We ran r²SCAN on Sr5Al6 in P-6m2 and found that its cell volume per atom is 28.9 Å³ per atom.
We ran HSE on SrPr7Ni8Bi8 in F-43m and found that its cell volume per atom is 24.4 Å³ per atom.
When Ba24Zr5ReO36 in P-3 is calculated with r²SCAN, the cell volume per atom is 18.3 Å³ per atom.
We ran r²SCAN on Hf18Ti9C27N in C2/m (no spin) and found that its cell volume per atom is 11.7 Å³ per atom.
When PtCu in P4/mmm is calculated with r²SCAN, the cell volume per atom is 13.5 Å³ per atom.
When La2TeI2 in R-3m is calculated with r²SCAN+D4, the cell volume per atom is 39.3 Å³ per atom.
We ran r²SCAN on ZrMnIr in Imma and found that its cell volume per atom is 16.3 Å³ per atom.
When Sr16MnV7O32 in Pmmm is calculated with r²SCAN+U, the cell volume per atom is 13.3 Å³ per atom.
We ran r²SCANh on MnIrO4 in I41md and found that its cell volume per atom is 9.8 Å³ per atom.
We ran r²SCAN+rVV10 on Ca3As4 in Fdd2 and found that its cell volume per atom is 24.4 Å³ per atom.
We ran r²SCAN on Er2Ni12Ge7 in P-6 and found that its cell volume per atom is 13.4 Å³ per atom.
We ran r²SCAN on TaRu3 in P-6m2 and found that its cell volume per atom is 14.6 Å³ per atom.